Computed values

compound & case & functional & remark & shortest bond length C-N [Å] & longest bond length C-N [Å] & bond length C-C [Å] & height above the adsorbate-free surface's top heavy atom [Å] \\
\hline
α-cristobalite SiO2(101) with 4.9 single silanols per nm² & C atom (in C8H17FeN2; bonded to 2 N and C) of the adsorbed product of the step O-H* + Fe(iPr-amd)2 → O-Fe(iPr-amd)* + HiPr-amd (iPr-amd = N,N'-diisopropylacetamidinato), coverage 0.61 per nm² & r²SCAN+rVV10 & the product may have lower forms & 1.33 & 1.34 & 1.50 & 2.7 \\